With r²SCAN, we obtain for ordered Ba₀.₀₅Ca₀.₉₅ (space group P4/mmm, No. 123) an electrons per atom (filled shells, Ba 5p) of 6.0 and a band centre from the Fermi level (filled shells, Ba 5p) of -14.33 eV.